* NiAs-type MoN [P63/mmc], -1% uniaxial strain along [1-100]: DFT-PBE unit-cell edge length a 2.839 angstrom, lattice parameter c 5.691 angstrom, density 9.136 g/cm3, mean nearest-neighbour distance 2.172 angstrom, minimum first-shell coordination distance d_min of Mo 2.172 angstrom, distance from molybdenum to the furthest atom in its first coordination sphere 2.175 angstrom; vs measured: unstrained MoN (hexagonal): density 9.18 g/cm³ (theoretical (full) density)
* W3GeSi5 [Cm], [010] axis strained uniaxially by +3%: revTPSS (remark: doubtful) density of states within about 0.2 eV of the Fermi energy 0.097 states/eV per atom